C2H6 on a Ge(100)-(2×1) slab whose dimers each hold one OH and one H, with all OH on the same side of the row, molecularly adsorbed at 0.78 per nm²
functional: r²SCAN+rVV10
surface preparation energy (distortion to the adsorption geometry): 0.04 eV
deformation energy of the adsorbate: 0.01 eV
interaction energy of the deformed adsorbate and surface: -0.29 eV
ΔE_c,nl on adsorption (nonlocal dispersion term): -0.19 eV

rhombohedral barium metatitanate, Pb-on-Ti substitution
functional: r²SCAN with HSE06 band edges
remark: spin-orbit coupling matters here, and is left out; the host's gap is unsure
(0/−2) CTL above the VBM: 2.90 eV
(0/−2) CTL below the CBM: 1.06 eV

H out-diffusion at the Mo/Si-terminated (110) face of tetragonal MoSi2, least strongly bound atom of the H adlayer (9.3 nm⁻², 5 per cell), from its lowest-energy site within 2.15 Å below the surface to its lowest-energy adsorption site, other adatoms remaining on the surface
functional: RPBE on rescaled rev-vdW-DF2 geometries
remark: not checked against measurements
overall ΔE‡ (no ZPE correction): 0.22 eV

atomic O adsorbate on the Ti5Si3 (0001) facet terminated by both Si and Ti, 2.1 oxygen atoms per square nanometre, energetically most favourable site
functional: rev-vdW-DF2
lowest of the three O normal-mode frequencies in a rigid host: 409 cm^-1
O vibrational frequency (second highest of three modes, frozen lattice): 410 cm^-1
O vibrational frequency (highest of three modes, frozen lattice): 428 cm^-1

Mn_6 cluster on the bare buckled-dimer Si(100) surface in its p(2×2) cell, adsorption only, no surface reaction
functional: rev-vdW-DF2
remark: the same calculation in r2SCAN+rVV10 missed its lab check; an atom lies within the surface; the flat form isn't level
energy of the heaped or upright form relative to the flat-lying form: 0.85 eV

surface obtained by adding 8.9 Br atoms per nm² to bare Al(110), recoil ejection of AlBr2 from the surface, one trajectory at 0 K in a 0.90 nm² cell, AlBr2 recoiling as a unit along the outward normal with 2.983 eV, with 2 Al-Br bonds to the surface and Al 1.16 Å under the highest atom, departing fragment: kicked atoms with clinging ligands, less any broken away
functional: r²SCAN molecular dynamics
force pulling the departing fragment back at t = 31.23 fs: 1.97 eV/Å
force pulling the departing fragment back at t = 66.3 fs: 2.29 eV/Å
force pulling the departing fragment back at t = 128.63 fs: 0.60 eV/Å

O vacancy near the interface of HfO2/SiO2 on Si(001) (model 2), 2.0 Å deep in a-HfO2, measured from interface 3, the 2nd SiO2/HfO2 interface, 3-fold Hf-coordinated site
functional: r²SCAN
remark: one site in one model; shallow levels aren't counted; the defect moves or rebonds away from this site; a lower structure may be missing
Fermi-level-independent charge state within the band gap of Si: 2 e

amorphous In-Ga-O with In:Ga = 1:1, H atom (of a hydroxyl; nearest O at 0.989 and 2.60 Å; its O has Ga at 1.91 Å (which has 5 O), Ga at 1.99 Å (5 O)) at interstitial H (charge -1; as a hydroxyl; nearest metals In at 2.4 Å, Ga at 2.4 Å, Ga at 2.5 Å, Ga at 2.8 Å and Ga at 3.1 Å)
functional: LAK on r²SCAN geometries
remark: such values missed their lab check, which had only other elements; a learned potential made the glass; it may ionize in a larger cell; metals trap two of the electrons, and in HSE06 such forms are almost never as stable as charge +1
electric quadrupole coupling constant C_Q of the ²H nucleus: 0.237 MHz
asymmetry η_Q of the quadrupole coupling tensor: 0.02

NbOI2-type TiOCl2 monolayer, antipolar configuration, cell rows with alternating polarization, in-plane lattice fixed to the polar form
functional: DFT-LDA
remark: not checked against measurements
total energy minus that of the polar form: 1.1 meV per 8-atom cell

hexagonal tungsten monocarbide (WC) [P-6m2], Be-on-C substitution
functional: r²SCAN
Bader charge on Be: 1.35 e
atomic magnetic moment of beryllium: 0 Bohr magnetons
defect relaxation volume: 3.9 Å³
shortest Be-W interatomic distance: 2.25 Å
shortest Be-C interatomic distance: 2.83 Å

surface reaction SiH2I2* → SiHI2* + H* over IrSi(011), Si-terminated, axes b < a < c, with a preadsorbed F density of 5.1 per nm², surface cell area 1.57 nm²
functional: r²SCAN+rVV10//rev-vdW-DF2
remark: the same calculation in rev-vdW-DF2 missed its lab check on clean surfaces' barriers; it may split as it lands; the saddle is mainly another motion than the bond's breaking
activation energy from the adsorbed reactant: 0.07 eV

reaction H2O* → OH* + H* on Ru/Si-terminated CsCl-type RuSi(110) precovered with 13.4 O per nm², surface cell area 0.97 nm²
functional: RPBE//rev-vdW-DF2
remark: the layer has a lower arrangement that the search missed; the surface itself rearranges; the layer rearranges into a higher form than its reference, and a lower one may exist; may include a further rebuilding of the surface
difference in gas-referenced transition-state energy between the covered and clean surfaces (covered − clean): -0.05 eV